First-principles data

| Crystal | Space group | Case | measured | Theory | Electron affinity [eV] |
|---|---|---|---|---|---|
| SrBON | P21/c | (10-2) facet, O termination above B, from the bulk band edges | - | r²SCAN | 0.88 |
| two-layer pseudowollastonite (CaSiO3) | - | (10-1) facet, O termination above Ca, from the bulk band edges | - | r²SCAN | 2.28 |
| Li2SrGeS4 | I-42m | (110) facet, half a plane of Li termination above S, from the bulk band edges | - | HSE | 2.67 |
| PbZr3O8 | I-42m | (112) facet, 2 O termination above 2 O and PbZr3, from the bulk band edges | - | HSE | 4.34 |
| 14H-SiC | P3m1 | (10-10) surface, ending in Si2C2 (out of Si5C5) over Si4C4 (out of Si5C5) and Si4C4, from the bulk band edges | SiC (4H, P63mc): electron affinity = 3.2 eV | HSE | 3.55 |
| Sb3AsSe6 | P21/m | (10-1) surface, ending in Se over Sb, Se and Sb, from the bulk band edges | - | HSE | 4.84 |
| BeSnSb2 | I-42d | (101) facet, Sb termination above Be, from the bulk band edges | - | r²SCAN+rVV10 | 4.57 |
| BaAgScSe2S | Cmcm | (011) facet, Ag termination above SeS, from the bulk band edges | - | r²SCAN | 3.73 |
| Cu2InGaS4 | I-4 | (101) facet, Cu termination above S, from the bulk band edges | - | r²SCAN | 4.43 |
| ZnGaON | Pmc21 | (110) surface, ending in ZnGaON over ZnGaON, from the bulk band edges | - | HSE | 4.07 |
| NbN | I41md | (101) surface, ending in N over Nb, from the bulk band edges | - | r²SCAN | 4.11 |
| SbOF3 | P-1 | (001) facet, F termination above F and SbF, from the bulk band edges | - | HSE | 6.33 |
| double perovskite Ba2ZnMoO6 | - | (100) facet, O termination above 2 Ba, from the bulk band edges | - | HSE | 1.20 |
| Yb2(C2O4)(HPO3)2·4H2O | P-1 | (100) facet, OH (out of OH2) termination above H (out of OH2) and O, from the bulk band edges | - | HSE | 3.88 |
| BaCaMgF6 | P-31c | (10-10) facet, Ca (out of CaMg) termination above 2 F, 2 F, Mg (out of CaMg) and 2 F, from the bulk band edges | - | HSE | -0.40 |
| Mg2RuH6 | Fm-3m | (111) facet, MgH3 termination above Ru, from the bulk band edges | - | HSE | 1.87 |